Simulation summary

Within r²SCAN, InAl<sub>2</sub>GaAs<sub>2</sub>P<sub>2</sub> (space group Cm, No. 8) is found to have a heat of formation of -0.5 eV/atom. Ga<sub>2</sub>Sn<sub>4</sub>BiAs (space group Aem2, No. 39) was studied in PET-OMat-S (machine-learned potential), where its heat of formation equals 0.0 eV/atom. Within PET-OMat-S (machine-learned potential), Ir<sub>2</sub>Rh<sub>4</sub>Al<sub>3</sub>Cd<sub>3</sub> (space group Pmmm, No. 47) is found to have a heat of formation of -0.5 eV/atom. ScCu5 (space group F-43m) was studied in r2SCAN-L, where its heat of formation equals -0.2 eV/atom. Within r2SCAN+D3(BJ), In<sub>5</sub>Ga<sub>3</sub>Se<sub>7</sub>S (space group P3m1, No. 156) is found to have a heat of formation of -0.7 eV/atom. Ge<sub>4</sub>SSe<sub>6</sub>Te (space group P3m1, No. 156) was studied in r2SCAN+SOC (remark: doubtful: it includes the strain energy of another functional's geometry), where its heat of formation equals -0.1 eV/atom. Within r²SCAN, KB<sub>2</sub>BiO<sub>6</sub> (space group R-3, No. 148) is found to have a heat of formation of -2.0 eV/atom. Within LDA, Hf<sub>3</sub>Ga<sub>5</sub> (space group Pmmm, No. 47) (remark: doubtful: it includes the strain energy of another functional's geometry) is found to have a heat of formation of -0.5 eV/atom.